Simulation summary

crystal, space group, system, theory, 50th-percentile optical transition energy [eV]
Pb₃SnSe₂Te₂, Cm, -, HSE06, 2.555
GeS2, P42/nmc, -, HSEsol, 7.026
SrCdBiH, P4/nmm, -, rev-vdW-DF2, 2.634
Zn₂Cd₂SeTe₃, R3m, 4 + 4 superlattice, CAM-B3LYP, 7.975
Ba2ZnHgO4, P21/m, 2 + 2 superlattice, r²SCAN, 7.459
RbKCu₂C₄, Pmmm, 2 + 2 superlattice, HSE06+BSE, 3.906
Zn₂C, Fm3̄m, -, mBJ, 4.684
InGaPSb, P2221, -, HSE06, 4.044
ordered Sn₀.₅Ge₀.₅Se₂, I4̄, 1 + 1 superlattice, r²SCAN, 4.917
ScN, P42/mnm, -, HSE06, 7.460
YZnAsO, P4/nmm, -, r2SCAN+rVV10, 4.509
PbSeS, P2/m, 1 + 1 superlattice, LDA, 2.595
cubic perovskite LaAlO₃, -, -, HSE06, 11.07
MgSnO₃, Cmcm, -, SCAN, 9.673
AlGaSSe2, Imm2, 1 + 1 superlattice, MN12-L, 6.378
tetragonal scheelite BiVO₄, I4₁/a, -, HSE06, 6.963